DFT results

When a neutral Ni vacancy (V_Ni) (site 5 of 5) in CuNi14Cr (space group P4/mmm, no. 123) (32-atom cell, μi = μi(pure element)) is calculated with r2SCAN, the formation energy is 1.63 eV.
When a neutral Sb-on-As antisite (5-fold site) in La2Ir4SbAs3 (space group P-4m2) (30-atom cell, from the pure elements) is calculated with HSE06 (remark: doubtful: it includes the strain energy of another functional's geometry), the formation energy is 0.18 eV.
When a neutral Li interstitial in SnHf2MoS8 (space group C2/m) (24-atom cell, from the pure elements) is calculated with HSE06 (remark: doubtful: it includes the strain energy of another functional's geometry), the formation energy is -2.42 eV.
We ran r2SCAN+SOC on a neutral Hf vacancy (V_Hf) (site 6 of 6) in TiHf6C5N2 (space group Cm, no. 8) (42-atom cell, μi = μi(pure element)) (remark: doubtful: it includes the strain energy of another functional's geometry) and found that its formation energy is 6.47 eV.
When a neutral Ge vacancy (V_Ge) (4-fold site) in AlCu4Sr2Ge3 (space group P-4m2, no. 115) (30-atom cell, μi = μi(pure element)) is calculated with PBEsol, the formation energy is 2.32 eV.
When a neutral In-on-Pd antisite (In_Pd) in InPd2Hf (space group P4/mmm, no. 123) (32-atom cell, μi = μi(pure element)) is calculated with HSE06 (remark: doubtful: it includes the strain energy of another functional's geometry), the formation energy is 1.78 eV.
We ran r2SCAN+SOC on a neutral Ti-on-Hf antisite (Ti_Hf) in TiHf6N7 (space group R-3, no. 148) (28-atom cell, μi = μi(pure element)) (remark: doubtful: it includes the strain energy of another functional's geometry) and found that its formation energy is -0.08 eV.
When a neutral Nb-on-Ta antisite (Nb_Ta) (site 1 of 2) in Nb5Ta2HfN8 (space group P1, no. 1) (32-atom cell, μi = μi(pure element)) is calculated with r2SCAN+SOC (remark: doubtful: it includes the strain energy of another functional's geometry), the formation energy is -0.23 eV.
We ran PBEsol on a neutral Cs vacancy (V_Cs) in CsH6AsC2Se2 (space group C2/c, no. 15) (48-atom cell, μi = μi(pure element)) and found that its formation energy is 3.87 eV.
We ran PBEsol on a neutral Cd vacancy (site 1 of 6) in Cd6S4SeTe (space group P3m1) (36-atom cell, from the pure elements) and found that its formation energy is 3.55 eV.
When a neutral Li interstitial defect (Li_i) in fluorite plutonium dioxide (O-rich environment, 24 atoms per supercell) is calculated with MACE-MPA-0 (machine-learned potential), the formation energy is -0.01 eV.
We ran optB86b-vdW on a neutral Ge self-interstitial (Ge_i) in ordered Sn0.25Ge0.1875Si0.5625 (space group Pm, no. 6) (32-atom cell, μi = μi(pure element)) (remark: doubtful: it includes the strain energy of another functional's geometry) and found that its formation energy is 2.74 eV.
When a neutral Ru vacancy in RuPtO4 (space group I41md) (24-atom cell, from the pure elements) is calculated with LDA (remark: doubtful: it includes the strain energy of another functional's geometry), the formation energy is 5.04 eV.
We ran MACE-MPA-0 (machine-learned potential) on a neutral O vacancy in K2TaSnO6 (space group Fm-3m) (30-atom cell, from the pure elements) and found that its formation energy is -0.10 eV.
When a neutral Mg vacancy (V_Mg) in Ir4Mg2SrSi4 (space group I-42m, no. 121) (33-atom cell, μi = μi(pure element)) is calculated with r2SCAN (remark: doubtful: it includes the strain energy of another functional's geometry), the formation energy is 2.03 eV.
We ran MACE-MPA-0 (machine-learned potential) on a neutral Cu vacancy (V_Cu) in Y2CuGeBi (space group P63/mmc, no. 194) (30-atom cell, μi = μi(pure element)) and found that its formation energy is 0.89 eV.
When a neutral Pd vacancy (V_Pd) (next to 4 Pd and 8 Pt) in Pd3Pt2 (space group I4/mmm, no. 139) (Pd-rich environment, 25 atoms per supercell) is calculated with OFR2 (remark: doubtful: it includes the strain energy of another functional's geometry), the formation energy is 1.22 eV.
We ran PET-OMat-S (machine-learned potential) on a neutral La-on-Al antisite (La_Al) in Al2ZnPd4La (space group R-3m, no. 166) (32-atom cell, μi = μi(pure element)) and found that its formation energy is 1.06 eV.
We ran MS1 on a neutral O vacancy (next to 1 Nb and 1 Ti) in K3TiNb2O9 (space group P-3m1) (30-atom cell, from the pure elements) (remark: doubtful: it includes the strain energy of another functional's geometry) and found that its formation energy is -0.36 eV.
When a neutral Si self-interstitial (Si_i) in SnGe11Si2 (space group Cm, no. 8) (42-atom cell, μi = μi(pure element)) is calculated with SevenNet-0 (machine-learned potential), the formation energy is 1.52 eV.
We ran PBEsol on a neutral P-on-Cu antisite (P_Cu) in CuMg2Ca2P3 (space group P63/mmc, no. 194) (48-atom cell, μi = μi(pure element)) and found that its formation energy is 1.15 eV.
We ran MACE-MPA-0 (machine-learned potential) on a neutral Al vacancy (site 2 of 3) in Zr2CoAl8 (space group P4/mmm) (33-atom cell, from the pure elements) and found that its formation energy is 1.69 eV.
We ran r2SCAN on a neutral Ag-on-Se antisite (Ag_Se) (next to 1 Ag and 3 Mo) in AgMo6Se8 Chevrel phase (30-atom cell, μi = μi(pure element)) and found that its formation energy is 2.57 eV.
We ran r2SCAN on a neutral H interstitial defect (H_i) in TcSrO3 (space group Imma, no. 74) (30-atom cell, μi = μi(pure element)) and found that its formation energy is 1.22 eV.